Calculated properties

Crystal  Symmetry  Method  Result
monoclinic CsNaPbS₂  C2/m, monoclinic  r2SCAN+rVV10  electron effective mass 0.92 m0
orthorhombic Al₂(B₃O₇)(OH)  Pnma, orthorhombic  HSE  calculated VBM–CBM gap 7.26 eV